First-principles data

1. ordered MoS1.5Se0.5, nanosheet: GGA-PBEsol in-plane ⟨Y2D⟩ 128.6 N/m
2. Ga2AlSb3 (P3m1): PET-MAD-S 1.6 (machine-learned potential) average volume per atom 29 Å³/atom
3. HfTi2SiO8 (Pm), -1.5% uniaxial strain along [010]: r²SCAN largest Si–ligand distance in the first coordination shell 1.874 Å, average transverse strain 0.461 %
4. Ag: PBE+D3(BJ) bulk modulus B0 114 GPa [measured: bulk modulus 100 GPa (approximate value)]